Computed values

crystal; space group; system; method; result
L21 InCu2Sc; -; (111)-oriented surface, outermost layer a half layer of Cu, subsurface Sc and, on the other side, outermost layer a half layer of Cu, subsurface In; DFT-r2SCAN; "averaged surface energy E_surf 1.60 J/m2; mean tensile surface stress averaged over in-plane directions 1.6 N/m"
CuCaSrSi3; Fmmm, no. 69; (001)-oriented surface, outermost layer 2 Ca, subsurface CuSi and, on the other side, outermost layer CuSi, subsurface 2 Si; DFT-r2SCAN; "averaged surface energy E_surf 1.43 J/m2; mean tensile surface stress averaged over in-plane directions 0.2 N/m"
ZnV8; I4/mmm, no. 139; (110)-oriented surface, outermost layer 3 V, subsurface 3 V and, on the other side, outermost layer V2Zn, subsurface 3 V; DFT-r2SCAN; "averaged surface energy E_surf 2.25 J/m2; mean tensile surface stress averaged over in-plane directions 0.4 N/m"
Fe4TaHf; F-43m, no. 216; (100)-oriented surface, outermost layer Hf, subsurface 2 Fe and, on the other side, outermost layer 2 Fe, subsurface Ta; DFT-r2SCAN; "averaged surface energy E_surf 2.83 J/m2; mean tensile surface stress averaged over in-plane directions 2.2 N/m"
Cu4CaSr3O8; Pmmm, no. 47; (001)-oriented surface, outermost layer SrO, subsurface CuO and CaO and, on the other side, outermost layer CuO, subsurface SrO, CuO, SrO, CuO and CaO; DFT-r2SCAN; "averaged surface energy E_surf 1.20 J/m2; mean tensile surface stress averaged over in-plane directions 2.5 N/m"
Sn3In3Mg2; Pmmm, no. 47; (001)-oriented surface, outermost layer MgIn, subsurface InSn and, on the other side, outermost layer 2 Sn, subsurface MgIn; DFT-r2SCAN; "averaged surface energy E_surf 0.52 J/m2; mean tensile surface stress averaged over in-plane directions 1.5 N/m"
ScFe6Sn6; P6/mmm; (0001) surface, ending in 2 Sn over Sn and, on the other side, ending in Sn over 3 Fe; DFT-r2SCAN; "averaged surface energy E_surf 1.00 J/m2; mean tensile surface stress averaged over in-plane directions 2.6 N/m"
PdSi3P4; I-42m, no. 121; (110)-oriented surface, outermost layer PdSiP2, subsurface Si2P2 and, on the other side, outermost layer Si2P2, subsurface PdSiP2; DFT-r2SCAN; "averaged surface energy E_surf 0.70 J/m2; mean tensile surface stress averaged over in-plane directions 0.1 N/m"
Zr8N5; P-4m2, no. 115; (101)-oriented surface, outermost layer a half layer of Zr, subsurface Zr2N2 and, on the other side, outermost layer a half layer of Zr, subsurface Zr2N; DFT-r2SCAN; "averaged surface energy E_surf 2.15 J/m2; mean tensile surface stress averaged over in-plane directions 2.0 N/m"
Cr3Al4; I4/mmm; (001) surface, ending in Al over Cr and Cr and, on the other side, ending in Al over Cr and Al; DFT-r2SCAN; "averaged surface energy E_surf 1.23 J/m2; mean tensile surface stress averaged over in-plane directions 1.7 N/m"
Cu6TaNbS8; P-4m2; (100) surface, ending in half a plane of Cu2S2 over CuTaS2, Cu2S2 and CuNbS2 and, on the other side, ending in half a plane of Cu2S2 over CuNbS2, Cu2S2 and CuTaS2; DFT-r2SCAN; "averaged surface energy E_surf 0.65 J/m2; energy separation of unfilled surface states below the conduction-band bottom 0.23 eV; mean tensile surface stress averaged over in-plane directions 0.1 N/m"
In5Bi2Te; Cm; (010) surface, ending in In2Bi2 over In3Te and, on the other side, ending in In3Te over In2Bi2; r2SCAN+rVV10; "averaged surface energy E_surf 0.45 J/m2; mean tensile surface stress averaged over in-plane directions 0.5 N/m"
NiSi3P2; P1; (11-1) surface, ending in 0.5 Si (out of 2 Si) over 2 P and, on the other side, ending in 1.5 Si (out of 2 Si) over Si; DFT-r2SCAN; "averaged surface energy E_surf 1.26 J/m2; mean tensile surface stress averaged over in-plane directions 1.3 N/m"
Zn3MgY4; Pmmm, no. 47; (010)-oriented surface, outermost layer Y2Zn2, subsurface Y2MgZn and, on the other side, outermost layer Y2MgZn, subsurface Y2Zn2; DFT-r2SCAN; "averaged surface energy E_surf 1.06 J/m2; mean tensile surface stress averaged over in-plane directions 0.9 N/m"
FeHfGe; P-62m, no. 189; (11-21)-oriented surface, outermost layer 2 Ge, subsurface 2 Hf and, on the other side, outermost layer FeGe, subsurface Hf; DFT-r2SCAN; "averaged surface energy E_surf 1.85 J/m2; mean tensile surface stress averaged over in-plane directions 1.5 N/m"
Mn2La2O3Se2; I4/mmm, no. 139; (101)-oriented surface, outermost layer La, subsurface O and, on the other side, outermost layer MnO, subsurface La; DFT-r2SCAN; "averaged surface energy E_surf 0.90 J/m2; mean tensile surface stress averaged over in-plane directions 1.2 N/m"